Calculated properties

| Formula | Space group | Case | Method | Remark | Result |
|---|---|---|---|---|---|
| monoclinic Ti-Ru-Ni-Al compound Ti2Ru3Ni2Al3 (1 0 0) | C2/m | 11.9 Å thick film | DFT-HSE06 | - | work function 3.70 eV |
| YSi2 | P6/mmm | Ir substituting for Si, 1 in 24 | SevenNet-l3i5 (machine-learned potential) | - | substitution energy -2.51 eV |
| orthorhombic Ta-V-Mo compound Ta3V2Mo3 (0 1 0) | Immm | 6.7 Å thick film | r²SCAN+SOC | doubtful: it includes the strain energy of another functional's geometry | surface energy 2.86 J/m² |
| tetragonal Ba-Ag-In compound Ba2AgIn7 | P-4m2 | neutral vacancy on the indium sublattice (site 3 of 5), 30-atom simulation cell | DFT-r2SCAN | - | mean outward shift of the defect site's first shell of neighbours -0.071 Å; largest shift of a host atom 0.091 Å |
| orthorhombic LaPdSi2 (lanthanum palladium silicide) | Cmcm | - | optB88-vdW | - | calculated band gap 0.00 eV |
| tetragonal PbTiO3 | - | iridium incorporated on the lead sublattice, 1 out of 8 | r²SCAN+rVV10 | doubtful: the run may have ended in a false, metastable or unconverged electronic or spin state | substitution energy 4.22 eV |
| tetragonal Rh-Zn-In compound Rh2ZnIn5 | P42/m | neutral interstitial carbon, vs. pure elements, 32 atoms/cell | DFT-r2SCAN | - | defect formation energy 3.16 eV |
| monoclinic CdSn2I6 (cadmium tin iodide) | C2/m | - | DFT (LDA) | - | mean electron mass 0.40 electron masses |